Formula & Symmetry & System & Theory & Remark & Result \\
\hline
Ti$_{3}$Mo$_{3}$Ge$_{2}$Si & P31m, No. 157 & neutral molybdenum vacancy, relative to the pure elements, supercell of 27 atoms & r2SCAN+rVV10 & doubtful: it includes the strain energy of another functional's geometry & defect formation enthalpy ΔH$_{f}$ 1.58 eV \\
Sc$_{3}$SiSe$_{2}$(010) surface & C2/c, No. 15 & d$_{slab}$ = 5.7 Å & r2SCAN & - & E$_{vac}$ − E$_{F}$ 3.86 eV \\
Mn$_{2}$ZrWO$_{8}$(010) surface & Cmmm, No. 65 & d$_{slab}$ = 10.5 Å & r2SCAN & not the ground state & max. atomic spin moment m$_{s}$ 3.484 Bohr magnetons \\
Ta$_{4}$NbMo$_{5}$(110) surface & P4/mmm, No. 123 & d$_{slab}$ = 4.5 Å & r2SCAN & - & surface energy per unit area 2.92 J/m² \\
MgSnGe$_{2}$O$_{6}$ & R3, No. 146 & 2D sheet, 1 layer thick & vdW-DF2 & - & ΔE$_{f}$ -1.86 eV per atom \\
Sr$_{4}$Ag(010) surface & Fdd2, No. 43 & d$_{slab}$ = 11.3 Å & HSE06 & - & E$_{vac}$ − E$_{F}$ 2.51 eV \\
MgLu$_{2}$TiO$_{6}$ & P2$_{1}$/c, No. 14 & - & LDA & - & calculated largest energy gap near the Fermi level 3.223 eV; calculated HOMO-LUMO energy gap ΔE$_{HL}$ 3.223 eV \\
Y$_{2}$Pd$_{3}$PtGe$_{4}$ & C222, No. 21 & substitutional nickel on the palladium site (5-fold site), 1/9 substitution & r2SCAN & - & lattice constant a 5.954 Å; b-axis length 5.986 Å; lattice parameter c 10.14 Å; average distance from the dopant site to its 5 nearest neighbors 2.343 Å; relative change in volume per atom -1.316 % \\
L12 Ni3Sn & Pm-3m & Ir substituting for Ni, 1 in 24 & optB86b-vdW & doubtful: it includes the strain energy of another functional's geometry & substitutional energy 0.41 eV \\
YbHg & Pm-3m & (110) surface, 13.0 Å film & HSE06 & - & E$_{vac}$ − E$_{F}$ 3.27 eV \\
CrRh4 & I4/m & (110) surface, 4.2 Å film & BLYP & - & average DOS within approximately ±0.2 eV of the Fermi level 1.839 states/eV per atom; spin polarisation near the Fermi level 20.23 %; max. atomic spin moment m$_{s}$ 2.345 Bohr magnetons \\
Fr$_{2}$SnI$_{4}$(100) surface & I4/mmm, No. 139 & d$_{slab}$ = 15.3 Å & MS0 & - & EA 3.38 eV \\
Ga$_{2}$S$_{2}$Se & I4$_{1}$md, No. 109 & substitutional aluminum on the gallium site, 1/12 substitution & r2SCAN & - & lattice constant a 6.901 Å; lattice parameter c 10.47 Å; average distance from the dopant site to its 4 nearest neighbors 2.308 Å; relative change in volume per atom -0.155 % \\
Pt3S4Te2 & C2/m & - & HSE06 & doubtful: it includes the strain energy of another functional's geometry & ΔE$_{f}$ -0.39 eV per atom \\
Na5AuBr4 & C2/m & - & SOGGA & - & m$_{h}$* (harmonic average over directions) 1.332 m_0 \\
In$_{6}$GaP$_{5}$As$_{2}$ & Cm, No. 8 & substitutional antimony on the arsenic site (site 1 of 2), 1/6 substitution & LDA & doubtful: it includes the strain energy of another functional's geometry & substitutional energy 0.58 eV \\
Hf2Ti2N & Cmmm & - & r2SCAN+rVV10+SOC & - & average DOS within approximately ±0.4 eV of the Fermi level 0.730 states/eV per atom \\
V$_{3}$Au$_{2}$(110) surface & I4/mmm, No. 139 & d$_{slab}$ = 4.3 Å & r2SCAN+SOC & - & average DOS within approximately ±0.2 eV of the Fermi level 0.855 states/eV per atom \\
Ga$_{2}$S$_{2}$Te & I4$_{1}$md, No. 109 & substitutional vanadium on the gallium site, 1/12 substitution & HSEsol & doubtful & calculated largest energy gap near the Fermi level 1.978 eV \\
RuCoCu(10$\bar{1}$0) surface & P$\bar{3}$m1, No. 164 & d$_{slab}$ = 4.5 Å & HSE06 & doubtful: the run may have ended in a false, metastable or unconverged electronic or spin state & E$_{vac}$ − E$_{F}$ 4.39 eV \\
Zr$_{2}$Mn$_{3}$Ge$_{4}$ & Fmmm, No. 69 & - & MACE-MPA-0 (machine-learned potential) & - & ΔE$_{f}$ -0.39 eV per atom \\
CaHSBr & P63mc & Cl substituting for Br, 1 in 18 & HSE06 & - & calculated largest energy gap near the Fermi level 5.358 eV; calculated HOMO-LUMO energy gap ΔE$_{HL}$ 5.358 eV \\
CaOBr & - & substitutional selenium on the bromine site in a sheet, 1/8 substitution & AM05 & - & total magnetization of the cell 1 Bohr magnetons; max. atomic spin moment m$_{s}$ 0.752 Bohr magnetons \\
ZrNi$_{8}$ & I4/mmm, No. 139 & - & N12 & - & average DOS within approximately ±0.4 eV of the Fermi level 1.457 states/eV per atom; spin polarisation near the Fermi level -19.61 %; max. atomic spin moment m$_{s}$ 0.224 Bohr magnetons \\